Computed values

a-Si3N4 surface bearing 4.3 NH2 groups and 4.3 NH groups per nm², reaction N-H* + TiCl4 → N-TiCl3* + HCl at a full inhibitor layer of acetic acid (bound by AcOH + NH2* → C2H3O2* + NH3; 4.3 per nm²), less one molecule per cell,, 10 Pa gas pressure, 1.16 nm² cell
functional: transition-state theory on optB88-vdW//r²SCAN+rVV10
remark: not checked against measurements; its edge-sharing tetrahedra may be unusually reactive; one patch of a glass that a learned potential made; the slab has a lower form; with estimated vibrations
Arrhenius activation energy of the reaction from the adsorbed state at 250 °C: 1.26 eV
log10 of the rate constant from the adsorbed state in s⁻¹ at 250 °C: 0.9
log10(k_rev/s⁻¹) at 250 °C: 10.2
log10 of the reactive uptake coefficient at 250 °C: -2.7

amorphous SiO2 with 4.1 OH per nm², reaction O-H* + Ru(tmm)(CO)3 → O-Ru(CO)3(tmm·H)* (Ru(tmm)(CO)3 = tricarbonyl(trimethylenemethane)ruthenium) at a full inhibitor layer of tris(dimethylamino)(methyl)silane (bound by SiMe(NMe2)3 + H* → SiC5H15N2* + C2H7N; 1.4 per nm²), 1.45 nm² cell, gas at 10 Pa
functional: transition-state theory on rev-vdW-DF2//r²SCAN+rVV10
remark: not checked against measurements; from a constrained structure, not a true saddle; one patch of a glass that a learned potential made; the slab has a lower form; with estimated vibrations
Arrhenius activation energy of the reaction from the adsorbed state at 250 °C: 1.41 eV
log10 of the rate constant from the adsorbed state in s⁻¹ at 250 °C: -1.6
log10(k_rev/s⁻¹) at 250 °C: 5.0
log10(r_fwd / s⁻¹) per site at 250 °C, reverse reaction neglected: -10.4

clean W(110), reaction Mo(NMe2)4 → C8H23MoN4* + H* (by C-H scission; Mo(NMe2)4 = tetrakis(dimethylamido)molybdenum) at a full inhibitor layer of butanethiol (bound by BuSH → C4H9* + S* + ½ H2; 2.7 per nm²), 10 Pa gas pressure, 1.48 nm² cell
functional: transition-state theory on r²SCAN+rVV10
remark: not checked against measurements; with estimated vibrations
Arrhenius activation energy of the reaction from the adsorbed state at 250 °C: 1.22 eV
log10 of the frequency factor for reaction of the adsorbed molecule in s⁻¹ at 250 °C: 8.6
log10 of the rate constant from the adsorbed state in s⁻¹ at 250 °C: -3.1
log10(k_rev/s⁻¹) at 250 °C: 3.2
log10 of the reactive uptake coefficient at 250 °C: -13.5

clean Cu(111), reaction Ta(NMe2)5 → C10H29N5Ta* + H* (by C-H scission; Ta(NMe2)5 = pentakis(dimethylamido)tantalum), 10 Pa gas pressure, 0.88 nm² cell
functional: transition-state theory on r²SCAN+rVV10
remark: this method missed its lab check on sticking probabilities; crowded by its periodic images
Arrhenius activation energy of the reaction from the adsorbed state at 250 °C: 0.59 eV
log10 of the frequency factor for reaction of the adsorbed molecule in s⁻¹ at 250 °C: 12.7
log10 of the rate constant from the adsorbed state in s⁻¹ at 250 °C: 7.1
log10(k_rev/s⁻¹) at 250 °C: 11.0
log10 of the reactive uptake coefficient at 250 °C: 0.0

bare Ru(0001), reaction Ru(EtCp)2 → C14H17Ru* + H* (by C-H scission; Ru(EtCp)2 = bis(ethylcyclopentadienyl)ruthenium) at a full inhibitor layer of 1-hexyne (bound by BuCCH → C6H9* + ½ H2; 6.3 per nm²), 1.57 nm² cell, gas at 10 Pa
functional: transition-state theory on rev-vdW-DF2//r²SCAN+rVV10
remark: not checked against measurements; a surface atom is drawn up, over an unknown barrier; from a constrained structure, not a true saddle; with estimated vibrations
Arrhenius activation energy of the reaction from the adsorbed state at 250 °C: 5.33 eV
log10 of the rate constant from the adsorbed state in s⁻¹ at 250 °C: -38.5
log10 of the reactive uptake coefficient at 250 °C: -52.7

a-HfO2 with a surface OH coverage of 6.7 per nm², reaction O-H* + Hf(NMe2)4 → O-Hf(NMe2)3* + HNMe2 (Hf(NMe2)4 = tetrakis(dimethylamido)hafnium) at a full inhibitor layer of methoxytrimethylsilane (bound by SiMe3(OMe) + H* → SiC3H9* + CH4O; 2.5 per nm²), less one molecule per cell,, 10 Pa gas pressure, 1.19 nm² cell
functional: transition-state theory on optB88-vdW//r²SCAN+rVV10
remark: not checked against measurements; from a constrained structure, not a true saddle; one patch of a glass that a learned potential made; with estimated vibrations
Arrhenius activation energy of the reaction from the adsorbed state at 250 °C: 0.15 eV
log10 of the rate constant from the adsorbed state in s⁻¹ at 250 °C: 8.5
log10(k_rev/s⁻¹) at 250 °C: 10.5
log10 of the reactive uptake coefficient at 250 °C: -0.1

bare TiN(100), reaction MoO2Cl2 → MoO2Cl* + Cl* at a full inhibitor layer of 1-hexyne (bound by BuCCH → C6H9* + ½ H2; 5.6 per nm²), 1.78 nm² cell, gas at 10 Pa
functional: transition-state theory on optB88-vdW//r²SCAN+rVV10
remark: not checked against measurements; from a constrained structure, not a true saddle; the top may be a constrained point on the way into the layer; with estimated vibrations
Arrhenius activation energy of the reaction from the adsorbed state at 400 °C: 0.75 eV
log10 of the rate constant from the adsorbed state in s⁻¹ at 400 °C: 6.5
log10(k_rev/s⁻¹) at 400 °C: -5.2
log10 of the reactive uptake coefficient at 400 °C: -6.5